## LaAlO3 (Imma)
PBEsol results
lattice constant a: 5.339 Å
lattice constant b: 7.539 Å
lattice constant c: 5.362 Å
density: 6.583 g/cm³
mean distance to the nearest neighbour: 2.010 Å
shortest distance from O to its first shell of neighbours: 1.899 Å
measured: LaAlO3 (pseudocubic perovskite, R-3c): density = 6.51 g/cm³ (single crystal, 298 K)

## InGa2Al3Sb6 (#157), -3.6% uniaxial strain along [0001], other dimensions held
PBE results
energy relative to the unstrained cell: 13.74 meV/atom
uniaxial stress, positive in tension: -3.845 GPa

## Rb2HgF4 (I4/mmm), at 0.5 GPa
PBEsol results
electron effective mass: 0.61 electron masses

## copper stannate (#148)
SevenNet-0 (machine-learned potential) results
remark: without LO-TO splitting
highest zone-center phonon: 524 cm⁻¹

## ordered Cd0.25Zn0.75Se0.5Te0.5 (#6), -1.2% biaxial strain in the (001) plane
r2SCAN results
energy relative to the unstrained cell: 2.497 meV/atom
mean in-plane stress, positive in tension: -1.163 GPa

## RbMgCrF7 (Cmcm)
r2SCAN results
largest spin moment on one atom: 2.070 μB

## NbMo3C2N2 (#156), +1.2% biaxial strain in the (0001) plane
PBEsol results
density of states within about 0.2 eV of the Fermi level: 0.286 states/eV per atom

## ReMoS2Se2 (#187)
PET-OMat-S (machine-learned potential) results
remark: doubtful: it includes the strain energy of another functional's geometry
formation energy: -0.45 eV per atom